First-principles data

compound	case	method	remark	result
a-AlN	Te_{Al} defect, mean over sites	r2SCAN	the same calculation in HSE06 failed its lab check in oxides; a learned potential made the glass	(3+/2+) triple donor level above the valence band -0.36 eV; (3+/+) transition level above the valence band -0.26 eV
monoclinic HfO2	Ti_{i} defect	r²SCAN with HSE06 band edges	-	(+/0) donor level above the valence band 4.73 eV; (+/0) donor level below the conduction band 0.95 eV